Calculations on substitutional W on the Cu site at the coincidence-site interface of Al-terminated θ-CuAl2(001) and O-terminated α-quartz SiO2(0001) (most stable site, solute coverage 1 atom per 1.08 nm², 3:5 coincidence cell, 15° rotation, SiO2 strained 3.5% and -0.4%) with DFT (r2SCAN) (remark: an idealized interface, with no sites tried inside the SiO2; the partner has distorted) yield a shortest W-Al distance from the solute of 2.50 Å, a shortest W-Cu distance from the solute of 2.67 Å, a Bader charge of the W solute of -3.60 e and a Voronoi volume of the W solute of 15.0 Å³. Calculations on W substituting for Al at the coincidence interface of Al3Sc(111) with N-terminated TiN(111) (most stable site, solute coverage 1 atom per 0.87 nm², 1:4 coincidence cell, 0° rotation, TiN strained -3.4% and -3.4%) with DFT (r2SCAN) (remark: an idealized interface, with no sites tried inside the TiN; a lower, rearranged form isn't counted) yield a shortest W-Al distance from the solute of 2.76 Å, a shortest W-Sc distance from the solute of 2.82 Å, a Bader charge of the W solute of -2.12 e and a Voronoi volume of the W solute of 16.2 Å³.